Simulation summary

Al8SbAs7 in F-43m, C on Al's site, an ordered alloy, on the 16e site with 3 As + 1 Sb neighbours at a mean 2.49 Å | G0W0@r2SCAN + r2SCAN relaxation energies (remark: not converged with the cell's size; not checked against measurements) | donor level (0/+) above Ev: 1.37 eV
surface reaction SiCl2F2* → SiCl2F* + F* on CsCl-type RuSi (110), Ru/Si-terminated, carrying 12.3 F per nm² beforehand, A = 0.97 nm² | rev-vdW-DF2 (remark: this method missed its lab check on clean surfaces' barriers; the layer has a lower arrangement that the search missed; the surface itself rearranges; counts from the reactant's rearranged layer; may include a further rebuilding of the surface; only an estimate, as no saddle converged) | transition-state energy referenced to the vapour-phase reactant: 1.79 eV | difference in gas-referenced transition-state energy between the covered and clean surfaces (covered − clean): 1.29 eV
adsorbate-free Ru(0001), Cl atom (in Cl3Si; bonded to Si, and to Ru of the surface; one of 2 alike) of the adsorbed product of the step SiCl4 → SiCl3* + Cl*, adsorbate coverage of 0.99 per nm² | PBEsol ΔSCF on r2SCAN+rVV10 geometries (remark: not checked against measurements; the product may have lower forms) | BE(Cl 2p3/2) + Φ(adsorbate-free surface) − BE(Cl 2p3/2, Cl bonded to Si in SiCl4 gas): -2.35 eV
decomposition of SiBr2I2* into SiBr2I* and I* over Si/Ti-terminated TiSi2(131) in the C54 phase (lattice constants ordered a < b < c) | rev-vdW-DF2 (remark: this method missed its lab check; it probably has a faster way to split; a reactant or product has no intact minimum; further bonds break past the saddle) | transition-state energy referenced to the vapour-phase reactant: -2.78 eV
layered hexagonal phase of AlN with silicon on 6.25% of the cation sites and a compensating cation-vacancy concentration of 2.08% of those sites, constrained to stay flat, epitaxially strained to the (0001) plane of the wurtzite phase at 0% biaxial strain, single Al44Si3N48 SQS | HSE06 on r2SCAN+rVV10 geometries (remark: not checked against measurements) | valence-band maximum (VBM) position vs. that of the WZ film, with energies lined up at the anions: 0.13 eV | lowest unoccupied eigenvalue with the wurtzite film's set to zero (anion alignment): 0.74 eV
polar orthorhombic ZrO2 (space group 29) with cation-site Zn at 3.12% and compensating O vacancies on 1.56% of the O sublattice, 0% biaxial strain relative to the polar phase's (001) plane, lowest-energy orientation for this phase, one Zr31ZnO63 SQS cell | DFT (PBEsol) (remark: not checked against measurements) | shortest lattice parameter of the pseudocubic cell: 5.049 Å | bpc (apc ≤ bpc ≤ cpc): 5.083 Å | length of the longest pseudocubic cell edge: 5.251 Å
a-InGaZnO (In:Ga:Zn = 10:1:1), Ga atom (neighbours O at 1.92, 1.95, 1.99 and 2.00 Å; H at 1.63 Å; nearest metal In at 3.23 Å; 1.63 Å from the defect) at interstitial H (charge -1; as H on metal; nearest metals Ga at 1.6 Å, In at 2.9 Å, In at 3.1 Å, Zn at 3.2 Å and In at 3.3 Å) | LAK on r2SCAN geometries (remark: such values missed their lab check; a learned potential made the glass; the structure isn't a minimum in HSE06; usually not the lowest form at this charge) | nuclear quadrupole coupling constant C_Q of ⁷¹Ga: -20.9 MHz | quadrupole asymmetry parameter η: 0.45
[Ce(NO3)(H2O)7]²⁺ dissolved in water, capped square antiprismatic, doublet, ligand bound by 2 O; ligand, in any protonation state: nitrate | B3LYP-D4/C-PCM with no outer waters | d_min(Ce–O_ligand): 2.656 Å | longest Ce–O(ligand) bond length: 2.681 Å | distance from Ce to the nearest coordinated water oxygen: 2.556 Å | longest Ce–OH2 bond length: 2.598 Å
a-InGaZnO (In:Ga:Zn = 2:1:3), Zn atom (bonded to 4 O; 3.97 Å from the defect) at an O vacancy (charge +2; the missing O was bonded to 1 Ga and 3 Zn; nearest metals Zn at 2.2 Å, Ga at 2.2 Å, Zn at 2.2 Å, Zn at 2.6 Å and Ga at 3.2 Å) | DFT (r2SCAN) (remark: not checked against measurements; a learned potential made the glass; includes a lasting rearrangement of the glass; without the cell's charged background, about 0.2 eV higher per unit of positive charge; with the core hole its sign may differ) | initial-state Zn 1s core-level binding energy shift relative to the Zn average in the defect-free film: -0.14 eV | initial-state contribution to the Zn 1s binding energy shift, referenced to the same atom with no defect present: -0.34 eV
rhombohedral LaAlO3 in R-3c, interstitial F, in the lowest form on its migration path | DFT (PBEsol) (remark: rough, as the host's stress is far from linear; depends on the cell's size; a rival form or path lies close; not checked against measurements) | lowest principal elastic dipole moment at charge +1 and EF = Ev (positive sign: defect expands the lattice): 7.2 eV | intermediate principal double-force moment of the defect (elastic dipole, positive = expansive), charge +1, Fermi level at the top of the valence band: 16.5 eV | elastic dipole tensor, max. principal value (q = +1, EF at VBM, > 0 for expansion): 26.5 eV
bare monoclinic-phase HfO2 (-111) substrate, intact adsorbed Si(OEt)4, adsorbate coverage of 0.76 per nm² | r2SCAN on r2SCAN+rVV10 geometries | vacuum-level shift upon adsorption (vs. the adsorbate-free surface): -1.12 eV
clean Si0.5Ge0.5(001)-2×1, band of the rock of BH2 bonded to Si (one mode per cell) at the reacting site after the step BH3(g) → BH2* + H* (at the two atoms of one dimer (bare Si and bare Si)), simulation cell of 2.5 nm² | r2SCAN+rVV10 (remark: not checked against measurements; the product may have lower forms) | infrared band strength per cell for out-of-plane polarisation: 0.0 km/mol